First-principles data

tetragonal HfNb3N2 (space group P4mm), fixed HfW3N2 cell by PET-OMat-S (machine-learned potential) -> C44 87.64 GPa, Poisson's ratio (Voigt–Reuss–Hill average) 0.337, longitudinal acoustic velocity (polycrystalline average) 6.566 km/s, shear sound speed (polycrystalline) 3.258 km/s, ΘD (elastic) 465.8 K
tetragonal Cs3Cu2I (space group P4/mmm) by DFT-LDA -> C44 4.32 GPa, Poisson's ratio (Voigt–Reuss–Hill average) 0.297, longitudinal acoustic velocity (polycrystalline average) 2.352 km/s, shear sound speed (polycrystalline) 1.263 km/s, ΘD (elastic) 126.8 K
tetragonal HfSiS (space group P4/nmm) by DFT (PBEsol) -> C44 97.91 GPa, Poisson's ratio (Voigt–Reuss–Hill average) 0.221, longitudinal acoustic velocity (polycrystalline average) 5.916 km/s, shear sound speed (polycrystalline) 3.538 km/s, ΘD (elastic) 460.2 K
tetragonal BeMnO2 (space group I-42d) by DFT (PBEsol) (remark: not the ground state) -> C44 97.51 GPa, maximum atom-resolved spin moment 4.358 Bohr magnetons, Poisson's ratio (Voigt–Reuss–Hill average) 0.331, longitudinal acoustic velocity (polycrystalline average) 7.720 km/s, shear sound speed (polycrystalline) 3.878 km/s, ΘD (elastic) 611.3 K